Crystal  Case  Method  Remark  Mean ICOHP of the intact Ga–N back bonds before modification, for surface Ga bonded to 1 Cl of the added atoms [eV]  Bond-averaged ICOHP for intact back bonds from surface Ga with 1 added Cl to neighboring N, after modification [eV]
GaN(0001) with 75% of the surface Ga atoms terminated by NH2 and 25% by NH3, after replacement of 5.7 NH2/nm² with Cl  surface unit cell of 1.05 nm²  r2SCAN+rVV10  from a provisional projection; the polar slab has an unscreened field  -5.80  -5.72